Calculated properties

With PBE+D3(BJ), we obtain for neutral Va<sub>Ti</sub> in α-titanium nitride bromide [Pmmn] (24-atom supercell) an average outward movement of the atoms coordinating the defect site of 0.112 Å and a largest host-atom relaxation distance of 0.204 Å.
Calculations on neutral In<sub>As</sub> (next to 2 Al, 1 Ga and 1 In) in In<sub>2</sub>AlGaAs<sub>3</sub>Sb [Pm] (32-atom supercell) with DFT-PBEsol yield an average outward movement of the atoms coordinating the defect site of 0.101 Å and a largest host-atom relaxation distance of 0.203 Å.